Formula; Symmetry; Functional; Result; experimental value
TaNbWMo; F-43m; PET-OMAD-S (machine-learned potential); "polycrystalline shear modulus in the Voigt-Reuss-Hill approximation 57.34 GPa; VRH Young's modulus 158.1 GPa; single-crystal elastic constant C11 310.4 GPa; single-crystal elastic constant C12 169.8 GPa; single-crystal elastic constant C44 50.04 GPa; Hill-averaged Poisson ratio 0.378"; TaNbWMo (Im-3m): Young's modulus = 220 GPa (296 K, from compression stress-strain curve, compression test)
tetragonal In₃CuP₂Se₂; P4̄m2; GGA-PBEsol; "polycrystalline shear modulus in the Voigt-Reuss-Hill approximation 26.67 GPa; VRH Young's modulus 70.34 GPa; single-crystal elastic constant C11 108.4 GPa; single-crystal elastic constant C12 33.48 GPa; single-crystal elastic constant C13 53.20 GPa; single-crystal elastic constant C33 85.68 GPa"; -
cubic HfS₂; Fd3̄m; PET-OMAD-S (machine-learned potential); "polycrystalline shear modulus in the Voigt-Reuss-Hill approximation 29.35 GPa; VRH Young's modulus 72.21 GPa; single-crystal elastic constant C11 73.02 GPa; single-crystal elastic constant C12 30.40 GPa; single-crystal elastic constant C44 36.36 GPa; largest normal-mode wavenumber at the simulation cell's Brillouin-zone center 326.5 1/cm"; -
tetragonal Pb₄CaSe₅; I4/m; PET-OMat-S (machine-learned potential); "polycrystalline shear modulus in the Voigt-Reuss-Hill approximation 24.98 GPa; VRH Young's modulus 63.51 GPa; single-crystal elastic constant C11 98.96 GPa; single-crystal elastic constant C12 26.09 GPa; single-crystal elastic constant C13 13.70 GPa; single-crystal elastic constant C33 112.0 GPa"; -